## InGaZnO4 quenched into the amorphous state at 3 K ps⁻¹, O atom (of a hydroxyl; neighbours Ga at 1.92 Å (which has 5 O), In at 2.18 Å (5 O); H at 0.971 Å; 0.97 Å from the defect) at interstitial H (charge -1; as a hydroxyl; nearest metals Ga at 2.4 Å, In at 2.7 Å, Ga at 2.7 Å, In at 2.9 Å and Ga at 3.2 Å)
r2SCAN results
remark: not checked against measurements; a learned potential made the glass; it may ionize in a larger cell; metals trap two of the electrons, and in HSE06 such forms are almost never as stable as charge +1; without the cell's charged background, about 0.2 eV higher per unit of positive charge; with the core hole its sign may differ
initial-state oxygen 1s core-electron binding energy minus its mean value in the film without defects: 0.43 eV
change in the atom's initial-state O 1s binding energy on introducing the defect: 0.62 eV